Computed values

formula & symmetry & theory & formation energy [eV per atom] \\
\hline
Ca2ScPd3 & P4/mmm & DFT-PBEsol & -0.72 \\